Compound  Symmetry  Case  Theory  Magnetic moment per atom [μB per atom]
Cr6PdPtN2  Fm-3m, no. 225  shear strain of +6.75% between the [001] and [110] directions  optB88-vdW  0.0